Computed values

| formula | space group | system | theory | remark | mean electron mass [m_e] | experiment |
|---|---|---|---|---|---|---|
| Ba2AuP | R-3m, No. 166 | - | r2SCAN meta-GGA | - | 0.32 | - |
| Rb2PoCl6 | I4/m, No. 87 | - | DFT-LDA | - | 0.77 | - |
| NaCN | Pnma, No. 62 | - | DFT-LDA | doubtful | 1.62 | - |
| ZrSSe | P2/m | sheet, 1 layer | rVV10 | - | 0.39 | - |
| Ba8Pd4Te3S | C2/m | - | r2SCAN meta-GGA | - | 0.61 | - |
| InGa4P5 | R3m, No. 160 | - | r2SCAN meta-GGA | - | 0.21 | - |
| Ba3Hf2MnO9 | P-3m1, No. 164 | - | rMS-RPBEl | doubtful | 1.03 | - |
| Zn2SnGeS6 | R3, No. 146 | - | PBEsol+D3 | - | 0.14 | - |
| γ-Si3N4 | - | - | DFT-LDA | - | 0.38 | Si3N4 (amorphous): electron mass = 0.5 m_e (film, approximate value) |
| Li3PS2O2 | Fmm2, No. 42 | - | DFT-LDA | doubtful: it relaxed to a cell whose proportions differ from the given one's by over 8% | 0.64 | - |
| Al5GaSe6 | Cm, No. 8 | - | r²SCAN+D3(BJ) | doubtful | 0.44 | - |
| In2Al2GaP3S3 | Pmm2, No. 25 | - | TASK | - | 0.29 | - |
| CsIF | I4/mmm, No. 139 | - | r2SCAN meta-GGA | - | 1.09 | - |
| Y4N2STe2 | C2/m, No. 12 | - | r2SCAN meta-GGA | - | 0.63 | - |
| MnAs2F12 | P-1 | - | r²SCAN+rVV10 | - | 0.79 | - |
| In3GaSe3S | Pmc21, No. 26 | - | r²SCAN-L | - | 0.15 | - |